Simulation summary

r²SCAN run on CaBe2Ge2-type SrPd2Sb2(100) surface finished: surface energy σ = 0.69 J m-2
r²SCAN run on BaAl2O(BO3)2 in R32, (10-14) surface finished: surface energy σ = 0.84 J m-2
r²SCAN+U run on Mn5O8(31-1) surface in #12 finished: surface energy σ = 0.96 J m-2
r²SCAN run on calcium orthotellurate(12-32) surface in #148 finished: surface energy σ = 1.27 J m-2
r²SCAN+rVV10 run on TaAsTe(010) surface in #71 finished: surface energy σ = 0.48 J m-2
r²SCAN run on L12 Mn3Sb(221) surface finished: surface energy σ = 1.05 J m-2
r²SCAN+U run on Ca2MnF6(111) surface in #136 finished: surface energy σ = 0.63 J m-2
r²SCAN run on magnesium pyrovanadate(132) surface in #12 finished: surface energy σ = 0.80 J m-2
r²SCAN+rVV10 run on boron triiodide(11-21) surface in #176 finished: surface energy σ = 0.14 J m-2
r²SCAN run on A15 Ta3Sn(100) surface finished: surface energy σ = 2.26 J m-2
r²SCAN+rVV10 run on BiInTe(11-20) surface in #156 finished: surface energy σ = 0.64 J m-2
r²SCAN run on AgSn2Te3(01-12) surface in #164 finished: surface energy σ = 0.24 J m-2
r²SCAN run on cubic barium stannate(110) surface in #221 finished: surface energy σ = 1.44 J m-2
r²SCAN run on TbFeCl(0001) surface in #166 finished: surface energy σ = 0.02 J m-2
r²SCAN run on Sc2NbNi9 in P4/mmm, (100) surface finished: surface energy σ = 2.38 J m-2
PBEsol run on LaVGe3(21-30) surface in #194 finished: surface energy σ = 1.29 J m-2